First-principles data

Within r²SCAN, Sr₅Hg₂ (space group C2/c) is found to have a calculated density of 4.67 g/cm^3, an energy relative to competing phases of -6 meV/atom, a cohesive energy per atom of 1.78 eV atom⁻¹ and a DOS at E_F of 0.82 per eV per atom.

Within r²SCAN, CuCdGaS₃ (space group Cm) is found to have a phonon thermal conductivity κ_ph in the direction where it is highest, from the Boltzmann equation with r2SCAN at 300 K of 7.25 W/(m K).

Rb₂SnO₂ (space group P2₁2₁2₁) was studied in r²SCAN+rVV10, where its formation energy equals -1.57 eV atom⁻¹.

TiMo7 (space group P4/mmm) was studied in r²SCAN, where its electrical resistivity due to phonon scattering at 300 K in the direction of highest conductivity, calculated with r²SCAN equals 6.46 μΩ-cm, its r2SCAN electrical resistivity anisotropy ratio (max/min) equals 1.05, its phonon-limited resistivity at 77 K from the Ziman formula (r2SCAN) equals 0.65 μΩ-cm, its temperature coefficient of resistivity (TCR) due to electron-phonon scattering at 300 K, calculated with r2SCAN equals 0.388 % per K, its Drude relaxation time at 300 K (r2SCAN) equals 16.3 fs and its plasma energy ħω_p (r2SCAN) equals 6.76 eV.

a DyFe₄Be(213̄0) slab (space group P6/mmm) was studied in r²SCAN, where its surface energy per unit area equals 2.06 J m⁻².

Y₂SbTe (space group R3̄m) was studied in r²SCAN, where its magnetic moment per atom equals 0.00 μB per atom.

Within Boltzmann equation in r²SCAN, with Ta's mass set to 92.9, wolframite-type InTaO₄ (temperature: 300, mass of: Ta, mass: 92.9) is found to have a directionally averaged κ_L at 300 K from the r2SCAN phonon BTE with one element's mass altered of 12.25 W/(m K), a largest principal value of the r2SCAN BTE lattice thermal conductivity tensor at 300 K with the mass of one element artificially altered of 15.18 W/(m K), a smallest principal component of the lattice thermal conductivity tensor at 300 K from the Boltzmann transport equation with r²SCAN and a modified mass for one element of 9.09 W/(m K), a ratio of maximum to minimum directional lattice thermal conductivity at 300 K from the Boltzmann transport equation with r2SCAN and an altered atomic mass for one element of 1.67, a mean phonon thermal conductivity of the isotopically pure crystal at 300 K from the Boltzmann transport equation in r2SCAN, with the mass of one element altered of 12.26 W/(m K) and a mean relative phonon linewidth at 300 K (BTE, r2SCAN, one element's mass changed) of 1.45 %.

TmFeO3 (space group Pnma) was studied in HSE, where its maximum phonon frequency ω_max at Γ (HSE06, no NAC) equals 671 cm⁻¹, its HSE06 I_IR of the most intense line equals 940 km/mol per formula unit, its HSE06 total integrated infrared absorption intensity per unit volume equals 89.73 km/mol per Å³, its HSE06-calculated ratio of the strongest infrared line's strength to the summed strength of all lines equals 19 % and its wavenumber of the most intense infrared band calculated with HSE06 equals 318 cm⁻¹.